Calculated properties

- baddeleyite-type hafnium dioxide, complex formed by S at the O position and W at the Hf position, charge -1, spin 3/2, on the O site with 3 Hf at a mean 2.08 Å, about C1 symmetry, nucleus: O with 2 Hf at 1.99 to 2.11 Å and 1 W at 2.02 Å, 2.02 Å from the atom with the most spin: r2SCAN on HSE06 geometries (remark: in a test radical the isotropic part was over 25% off the all-electron value) isotropic ¹⁷O hyperfine coupling a -3.57 MHz, axial ¹⁷O hyperfine coupling b (A∥ = a + 2b) 1.87 MHz
- theta-aluminium oxide, complex formed by N at the O position and the O vacancy, charge 0, spin 1/2, on the O site with 3 Al at a mean 1.83 Å and the O site with 4 Al at a mean 1.93 Å, about Cs symmetry, nucleus: O with 3 Al at 1.75 to 1.88 Å, 1.75 Å from the atom with the most spin, mean of 2 alike: DD-PBE0 on HSE06 geometries (remark: this charge is never the stable one) isotropic ¹⁷O hyperfine coupling a -33.7 MHz, axial ¹⁷O hyperfine coupling b (A∥ = a + 2b) -6.33 MHz, quadrupole coupling eQVzz/h of ¹⁷O 4.04 MHz, net spin on the atom (in its Voronoi cell) 0.040 electrons